Calculated properties

PBE gives tetragonal ordered In0.5Al0.5Sb (P-4m2, #115) (-1.5% biaxial strain in the (001) plane) a theoretical smallest direct gap of 0.305 eV.
PBE predicts that orthorhombic PbZrO3 (Amm2, #38) (at 1.5 GPa) has a theoretical smallest direct gap of 2.913 eV.
PBEsol gives rhombohedral ordered AlP0.5As0.5 (R3m, #160) (-3.6% biaxial strain in the (11-20) plane) a theoretical smallest direct gap of 1.727 eV.
PBE predicts that TlReS4 (I41/amd) has a theoretical smallest direct gap of 1.151 eV.